K5AuPoO2 [P4/mmm] / r2SCAN + SOC / r2SCAN gap with the coupling: 1.21 eV